Calculated properties

At the level of a collision-limit estimate on r2SCAN-D4//PBE0-D3(BJ), the gas-phase reaction TiEt(OMe)3 → Ti(OMe)3 + Et (remark: not checked against measurements) shows a common logarithm of an upper bound on the high-pressure-limit rate constant in s⁻¹ at 200 °C of -4.2, a common logarithm of an upper bound on the high-pressure-limit rate constant in s⁻¹ at 300 °C of 0.1 and a common logarithm of an upper bound on the high-pressure-limit rate constant in s⁻¹ at 400 °C of 3.0.
At the r2SCAN+rVV10 level, one NH3 molecule in hydrogenated amorphous silicon, with 10% H (modelled as H12Si108) (at one cell's bottleneck, in a ring of 16 Si atoms, centred 0.81 Å from the nearest atom of the undisturbed glass, closest contact H to H 1.64 Å, at the transition state) (remark: a learned potential made the glass; for the intact gas, which may also react with the glass) shows a rigid-host harmonic frequency ω of guest mode 7 (in descending order of frequency) of 780 1/cm, a rigid-host harmonic frequency ω of guest mode 8 (in descending order of frequency) of 700 1/cm, a rigid-host harmonic frequency ω of guest mode 9 (in descending order of frequency) of 460 1/cm, a rigid-host harmonic frequency ω of guest mode 10 (in descending order of frequency) of 290 1/cm and a rigid-host harmonic frequency ω of guest mode 11 (in descending order of frequency) of 180 1/cm.
According to r2SCAN-D4/SMD//B3LYP-D4, Si nitride Si-N bond cleavage by OH⁻ (Si(OH)₃-NHSiH₃ cluster, aqueous phase) (1 M etchant, 2 more waters treated explicitly, associative channel) (remark: this method missed its lab check; the change with temperature is unreliable; ωB97M-V's Si-N barriers are far below those from measured etch rates) has a log10 of the Eyring rate constant per bond (s⁻¹) at 80 °C and 1 M etchant of 5.2.
At the HSE06 on r2SCAN geometries level, an In atom (bonded to 6 O; 3.96 Å from the defect) at an O vacancy holding one H (charge -1; as H on metal; the missing O was bonded to 2 In and 1 Ga; nearest metals In at 1.6 Å, Ga at 1.8 Å, In at 2.2 Å, In at 3.5 Å and In at 3.5 Å) in non-crystalline In-Ga oxide of metal composition In:Ga = 2:1 (remark: such values missed their lab check, which had only other elements; a learned potential made the glass; it may ionize in a larger cell; metals trap two of the electrons, and in HSE06 such forms are almost never as stable as charge +1; the sign means little, as η is near 1) shows an indium-115 quadrupolar coupling C_Q of 64 MHz.
At the r2SCAN ΔSCF on r2SCAN+rVV10 geometries level, a C atom (in C2H6In; bonded to 3 H and In, and to Al of the surface) of reacted InMe3 (split into C2H6In (on Al and F) and CH3 (on Al)) on partially F-terminated AlN(0001) (three F to every four top Al atoms) (surface concentration Γ = 1.00 nm⁻²) (remark: its lab check passed, but had no case like this; the slab has an unscreened polarization field; the slab's own field lowers the top's lines by roughly 0.55 eV against the substrate's; other products may be lower) shows a C 1s binding energy (referenced to the vacuum level of the adsorbate-free surface, calibrated to one measured line) of 290.47 eV.
According to RPBE//rev-vdW-DF2, an atomic Cl adsorbate on the Si termination of Mo₃Si(110) after preadsorption of F to an areal density of 14.8 atoms/nm² (simulation cell of 1.35 nm² in the surface plane) (remark: the same calculation in rev-vdW-DF2 missed its lab check on clean surfaces; the surface itself rearranges; the layer has a lower arrangement that the search missed; may include a further rebuilding of the surface) has an adsorption energy E_ads (negative = bound) of -2.44 eV.
At the LAK on r2SCAN geometries level, an O atom (bonded to 4 Zn; 3.02 Å from the defect) at two interstitial H from a split H2 (charge 0; as one H on metal and a hydroxyl; the metals nearest to either H are Zn at 1.6 Å, Zn at 1.7 Å, In at 2.6 Å, Zn at 2.6 Å and In at 2.6 Å) in non-crystalline In-Zn oxide of metal composition In:Zn = 2:1 (remark: such values missed their lab check; a learned potential made the glass) shows a ¹⁷O quadrupole coupling C_Q (eQV_zz/h) of 0.97 MHz.
According to rev-vdW-DF2, H at one Ti site 2.2 Å deep in the TiN(100) slab (H off-centre in the vacancy, vacancy formation energy included) (remark: this method missed its lab check on pure metals) has a replacement energy of Ti by H, with ½ H₂(g) as the H source and solid Ti as the Ti reservoir of 3.44 eV.
At the r2SCAN on r2SCAN+rVV10 geometries level, the reaction Zr-O + H2 → Zr-H + H-O of one molecule with one Zr-O bond in amorphous-phase Zr₂Al₂O₇ (for a single typical 2.16 Å bond, target Zr 6-fold coordinated by O, leaving O attached to 1 Al and 2 Zr at 117° and 125° to the bond) (remark: barely checked against measurements; a learned potential made the glass; other bonds change too; probably about 0.2 eV too low, to judge by coupled cluster on molecules; the search is unsure in glasses with a metal; the attacked bond doesn't fully break) shows a transition-state energy relative to the gas-phase molecule and pristine glass of 2.54 eV and an activation energy relative to the molecule's lowest-energy state next to the bond of 1.58 eV.
At the binary-encounter-Bethe (BEB) theory on G0W0 levels//ωB97X-D3(BJ) level, gaseous ZrCl3(OtBu) (name: (tert-butoxo)trichlorozirconium) (remark: not checked against measurements) shows a maximum total electron ionization cross section σ_max of 27.0 Å² and an electron kinetic energy at the ionisation cross-section peak (E_peak) of 74 eV.
At the transition-state theory on HSE06-D3(BJ)//r2SCAN+rVV10 level, the etch step (*N)2(*NH)SiF + HF(g) + NH3(g) → (*N)(*NH)SiF2 + *NH + NH3(g) (HF breaking the Si-N back bond (to *N), with NH3 as the proton's relay) on (0001)-oriented β-Si₃N₄ covered by OH and NH species at respective areal densities of 6.0 and 6.0 per nm² (periodic slab with a lateral area of 1.50 nm²) (remark: r2SCAN+rVV10 missed its lab check on barriers; a proton is already shared or passed in the adsorbed state; the products lie above the transition state; the surface is metastable, as it has a lower form) shows a log10 of the rate constant in s⁻¹ for reaction from the adsorbed state at 250 °C of 1.7 and a log10 of the rate constant in s⁻¹ for reaction from the adsorbed state at 600 °C of 6.4.
At the ωB97M-V//r2SCAN+rVV10 level, the ligand transfer Cl* + CH3COOH → CH3COO* + HCl, which hands CH3COO to a top Mg atom (originally bonded to 5 Cl) on MgCl2(10-14) (1.56 nm² cell) (remark: r2SCAN+rVV10 missed its lab check on barriers) shows an intrinsic barrier from the adsorbed state of 0.76 eV, a transition state energy with respect to the separated reactants of -0.37 eV, an energy barrier of the back reaction from the adsorbed products of 0.03 eV and a highest overall barrier between any state and a later state, with the desorption step counted of 1.14 eV.
At the r2SCAN meta-GGA level, Zn diffusion along the [12̄10] symmetric tilt boundary with a (101̄3) boundary plane in hcp Ru (remark: this method missed its lab check) shows a relative stability of substitutional Zn (energy above the lowest-energy Zn state there) of 0.00 eV and an energy of the Zn_Ru–v_Ru pair above the most favourable Zn configuration there of 1.79 eV.
According to HSE06-D3(BJ)//r2SCAN+rVV10, the reaction O-H* + Cr(acac)3 → O-Cr(acac)2* + Hacac (first ligand exchange) on α-cristobalite SiO₂(101) surface with a single-silanol density of 4.9 nm⁻² (1.63 nm² slab cell) (remark: r2SCAN+rVV10 missed its lab check on barriers; the saddle may be that of another motion) has a forward reaction barrier from the adsorbed state of 1.13 eV and a reverse barrier height with respect to the products in their adsorbed state of 1.05 eV.
According to harmonic transition-state theory on RPBE//rev-vdW-DF2, the splitting of surface-bound SiCl₄ into adsorbed SiCl₃ and one chlorine adatom on the silicon-terminated (112) face of tetragonal MoSi₂ precovered with 6.5 bromine atoms per square nanometer (simulation cell of 1.24 nm² in the surface plane) (remark: the surface itself rearranges; the layer has a lower arrangement that the search missed; the layer rearranges into a higher form than its reference, and a lower one may exist; may be too fast, as any rise to the separated fragments isn't counted; the reactant is unbound in this method, so this means little) has a decadic logarithm of the forward rate coefficient in s⁻¹ at 200 °C of -24.1, a decadic logarithm of the forward rate coefficient in s⁻¹ at 300 °C of -17.9 and a decadic logarithm of the forward rate coefficient in s⁻¹ at 400 °C of -13.5.
According to r2SCAN+rVV10, the band of the antisymmetric Si-C stretch of CH3 bonded to Si (mixed with the rock of CH3 bonded to Si; 2 modes per cell) at the reacting site after the step O-H* + SiMe3(NMe2) → O-SiMe3* + HNMe2 on hydroxylated hexagonal La₂O₃(0001) at a coverage of 10.0 OH per nm² (lateral cell size 1.2 nm²) (remark: such values missed their lab check in r2SCAN+rVV10; one of several forms of this termination; the product may have lower forms) has an intensity-weighted band center in the harmonic approximation of 670 1/cm and a harmonic wavenumber ν̃ of the deuterated analogue (D instead of H) of 550 1/cm.